methylated amorphous SiO$_2$ with 2.8 Si-CH$_3$/nm² and 1.4 OH/nm² (model of SiOCH), reaction [CH3O3S]* + Ru(tmm)(CO)3 → [CH3O3S]Ru(tmm)(CO)2* + CO (Ru(tmm)(CO)3 = tricarbonyl(trimethylenemethane)ruthenium) at a full inhibitor layer of methanesulfonic acid (bound by MeSO3H + OH* → CH3SO3* + H2O; 0.7 per nm²), 1.45 nm² cell by ωB97M-V//r²SCAN+rVV10 (remark: not checked against measurements; an unconfirmed saddle; one patch of a glass that a learned potential made; the slab may have a lower form) → transition-state energy (relative to the separated reactants) 1.28 eV, activation barrier (from the adsorbed state) 1.80 eV